## gaseous HfCp2Me2, name: bis(cyclopentadienyl)dimethylhafnium
binary-encounter-Bethe (BEB) theory on G0W0 levels//ωB97X-D3(BJ) results
remark: not checked against measurements
total EI cross section (70 eV): 36.4 Å²
total EI cross section (100 eV): 34.9 Å²
total EI cross section (200 eV): 27.2 Å²
total EI cross section (500 eV): 15.7 Å²
total EI cross section (1000 eV): 9.49 Å²

## gaseous Sc(NH2)3, name: triamidoscandium
binary-encounter-Bethe (BEB) theory on G0W0 levels//ωB97X-D3(BJ) results
remark: not checked against measurements
total EI cross section (70 eV): 13.1 Å²
total EI cross section (100 eV): 12.8 Å²
total EI cross section (200 eV): 10.2 Å²
total EI cross section (500 eV): 6.06 Å²
total EI cross section (1000 eV): 3.68 Å²

## gaseous Rh(SiH3), name: (silyl)rhodium
binary-encounter-Bethe (BEB) theory on G0W0 levels//ωB97X-D3(BJ) results
remark: not checked against measurements
total EI cross section (70 eV): 12.3 Å²
total EI cross section (100 eV): 11.6 Å²
total EI cross section (200 eV): 9.01 Å²
total EI cross section (500 eV): 5.24 Å²
total EI cross section (1000 eV): 3.17 Å²

## gaseous RuHCl, name: chlorohydridoruthenium
binary-encounter-Bethe (BEB) theory on G0W0 levels//ωB97X-D3(BJ) results
remark: not checked against measurements; a ground state's spin is unsure
total EI cross section (70 eV): 9.76 Å²
total EI cross section (100 eV): 9.41 Å²
total EI cross section (200 eV): 7.44 Å²
total EI cross section (500 eV): 4.38 Å²
total EI cross section (1000 eV): 2.66 Å²